Computed values

Cu2SiS3 in Cmc21, +2% uniaxial strain along [100] by DFT (r2SCAN) → lattice constant a 11.13 Å, lattice constant b 6.303 Å, lattice constant c 6.022 Å, density 3.952 g/cm³, mean distance to the nearest neighbour 2.176 Å, shortest distance from Si to its first shell of neighbours 2.104 Å [expt.: Cu2SiS3 (high-temperature form, Cmc21): a = 3.684, c = 6.004 Å (298 K, on the paper's own axes); unstrained Cu2SiS3 (high-temperature form, Cmc21): density 3.81 g/cm³]
rhombohedral In4Al3As2Sb5 in R3m, +1% uniaxial strain along [0001] by DFT (r2SCAN) (remark: without LO-TO splitting) → top optical phonon 345 cm⁻¹
orthorhombic Cu2MnZrTe4 in Fmm2 by PBEsol+SOC → net moment 0.0 μB per atom
tetragonal Rb2SnBr6 in I4/m by DFT (r2SCAN) → lowest optical phonon at the zone centre (negative if imaginary) 16.12 cm⁻¹, mean electronic relative permittivity 3.211, long-wavelength refractive index (mean over directions) 1.792